Calculated properties

compound & case & theory & remark & result \\
\hline
α-cristobalite SiO2(101) with 4.9 single silanols per nm² & etch step (*O)3TiF + HCl(g) → (*O)2TiClF···*OH (HCl adding across the Ti-O back bond; Ti in place of the reacting Si atom), 1.63 nm² cell & r2SCAN+rVV10 & - & r(Ti–Cl) (newly formed bond, product) 2.32 angstrom; r(O–H) (newly formed bond, product) 0.97 angstrom \\
gas-phase reaction In(mmp) → In + mmp & mmp: 1-methoxy-2-methyl-2-propoxo & ωB97M(2)//PBE0-D3(BJ) & not checked against measurements; spin-orbit coupling is treated only roughly & ΔH_diss(298 K) of the bond 374.7 kJ mol⁻¹ \\
P2O5-SiO2 glass with an atomic ratio Si:P of 8:1 (model composition Si32P4O74) & one H2 molecule, one amorphous cell, at its Si9P2O11 ring bottleneck, nearest atom 1.42 Å from the center in the gas-free matrix, minimum penetrant–matrix distance H–O 1.98 Å & PBE0-D3(BJ) on r2SCAN+rVV10 geometries & not checked against measurements; the glass is a bond-switching model & activation energy for permeation, from the gas phase to the top of the easiest path through the glass 0.50 eV; migration barrier from the lowest-energy site to the highest saddle point on the most favorable path through the glass 0.65 eV \\
single Ni atom on freestanding 1H-NbS2 monolayer with one S vacancy in the top S layer & - & RPBE on rev-vdW-DF2 geometries & the same calculation in r2SCAN+rVV10 missed its lab check & binding energy at the global-minimum site with respect to the free atom, positive if bound 3.81 eV; energy at the penetration transition state, referenced to the free atom -1.87 eV; energy of the most strongly bound site measured from the adatom state on the pristine sheet -0.09 eV; relative energy of the pass-through transition state (zero: adatom on pristine sheet) 1.85 eV \\
Si(100)-(2×1):H (one H on each dimer atom) with 1.7 H per nm² replaced by F & reaction H(surface) + HF(g) → F(surface) + H2(g), 1.18 nm² surface cell & r2SCAN+rVV10 & this method missed its lab check on metals & ΔEr averaged over coverage from 0 to this value -1.02 eV; coverage-averaged reaction energy, 0.8 nm⁻² → this coverage -1.02 eV \\
α-Ga2O3 & B substituting for Ga & r2SCAN with HSE06 band edges + a polaron self-interaction correction & the host's gap may be too narrow; the carriers probably lie mostly on the host's atoms & (0/+1) thermodynamic transition level above the valence band edge 1.41 eV; (0/+1) thermodynamic transition level below the conduction band edge 3.23 eV \\
clean Ru(0001) & Si atom (in C2H6ClSi; bonded to 2 C and Cl, and to 2 Ru of the surface) of reacted SiMe2Cl2 (split into C2H6ClSi (on Ru) and Cl (on Ru)), adsorbate coverage of 0.99 per nm² & r2SCAN ΔSCF on r2SCAN+rVV10 geometries & not checked against measurements; other products may be lower & core-level Si 2p3/2 binding-energy shift (relative to Si bonded to 2 C and 2 Cl in gaseous SiMe2Cl2, after adding the adsorbate-free surface's work function) -2.86 eV; initial-state part of the Si 2p3/2 shift (relative to Si bonded to 2 C and 2 Cl in gaseous SiMe2Cl2, after adding the adsorbate-free surface's work function) -0.05 eV; final-state (screening) part of the Si 2p3/2 shift (relative to Si bonded to 2 C and 2 Cl in gaseous SiMe2Cl2, after adding the adsorbate-free surface's work function) -2.81 eV \\
ferroelectric Pca2_1 HfO2(001) film sandwiched between N-terminated VN(111) electrodes under short-circuit conditions & 8-cation-layer film, NaCl-type VN coherently strained to it, single domain, atomically abrupt interfaces, cubic fluorite as the polarization reference & r2SCAN+rVV10 & not checked against measurements; an electrode reconstructed & zero-field OOP polarization of the mid-film geometry (ref. cubic fluorite) 72.3 μC/cm²; D at the film center 76.3 μC/cm²; strain normal to the interface at the film's mid-thickness, taking bulk with the same in-plane lattice as zero -0.9 % \\